DFT results

DD-PBE0 on HSE06 geometries run on gallium(III) nitride (GaN), Va_N–Fe_Ga complex, charge +3, spin 5/2, about C3v symmetry, nucleus: Ga with 4 N at 1.94 to 1.96 Å, 4.11 Å from the atom with the most spin, mean of 3 alike finished: quadrupole coupling eQVzz/h of ⁶⁹Ga = 3.16 MHz, net spin on the atom (in its Voronoi cell) = 0.000 electrons